First-principles data

ordered Sr<sub>0.75</sub>Ca<sub>0.25</sub>Hg<sub>2</sub> (#8) by PET-OMAD-S (machine-learned potential) -> bulk modulus B 39 GPa
CuIn<sub>2</sub>AsS<sub>2</sub> (#119) by PBEsol -> bulk modulus B 67 GPa
Pt<sub>4</sub>ZnCuAl<sub>2</sub> (#65) by PBEsol -> bulk modulus B 215 GPa
Hf<sub>2</sub>TaS<sub>3</sub>Te<sub>3</sub> (#156) by r2SCAN+rVV10 -> bulk modulus B 33 GPa
AlNiP (P-6m2) by PBEsol -> bulk modulus B 133 GPa
Ga<sub>7</sub>As<sub>5</sub>Sb<sub>2</sub> (#119) by PET-OMat-S (machine-learned potential) -> bulk modulus B 55 GPa
ZrRuAl2 (F-43m) by PBEsol -> bulk modulus B 159 GPa
MgCdHgTe<sub>3</sub> (#8) by r2SCAN -> bulk modulus B 39 GPa
Ta2Hf2Ru (I4/mmm) by MACE-MPA-0 (machine-learned potential) -> bulk modulus B 161 GPa
Ca<sub>2</sub>PdIn (#123) by PET-MAD-S 1.6 (machine-learned potential) -> bulk modulus B 47 GPa
Ba<sub>3</sub>As<sub>5</sub>PN<sub>8</sub>O<sub>6</sub> (#1) by SevenNet-0 (machine-learned potential) -> bulk modulus B 59 GPa
Zr<sub>6</sub>Ga<sub>2</sub>P (#189) by PET-MAD-S 1.6 (machine-learned potential) -> bulk modulus B 107 GPa
CdZn4S3Te2 (R3m) by Stillinger-Weber (force field) -> bulk modulus B 91 GPa
CaLaMg<sub>4</sub> (#71) by PET-OMat-S (machine-learned potential) -> bulk modulus B 27 GPa
Hf2ZrTe3H6 (Cm) by PBEsol -> bulk modulus B 97 GPa
CaHfN<sub>2</sub> (#129) by PBEsol -> bulk modulus B 126 GPa
Rh<sub>2</sub>AlB<sub>2</sub> (#139) by PBEsol -> bulk modulus B 232 GPa
Mo<sub>8</sub>CrW (#2) by PBEsol -> bulk modulus B 283 GPa
V<sub>3</sub>PdCu (#107) by PET-OMat-S (machine-learned potential) -> bulk modulus B 176 GPa
Zr<sub>2</sub>AuZn (#123) by SevenNet-0 (machine-learned potential) -> bulk modulus B 114 GPa
Sc<sub>2</sub>Rh<sub>4</sub>ZnGa (#123) by PBEsol -> bulk modulus B 179 GPa
BaSrAg<sub>4</sub>S<sub>4</sub> (#12) by PBEsol -> bulk modulus B 64 GPa
YLu<sub>3</sub>O<sub>8</sub> (#8) by MACE-MPA-0 (machine-learned potential) -> bulk modulus B 165 GPa
FeCu<sub>2</sub>Al<sub>4</sub> (#139) by HSE03 -> bulk modulus B 124 GPa